Computed values

We ran r2SCAN+SOC on holes in NaNb3O8 (space group Ibam) and found that its absolute Seebeck coefficient S(T = 900 K) at doping level N = 1e+18 cm⁻³ is 786 uV/K, its absolute Seebeck coefficient S(T = 900 K) at doping level N = 1e+19 cm⁻³ is 588 uV/K, its absolute Seebeck coefficient S(T = 900 K) at doping level N = 1e+20 cm⁻³ is 390 uV/K and its absolute Seebeck coefficient S(T = 900 K) at doping level N = 1e+21 cm⁻³ is 191 uV/K.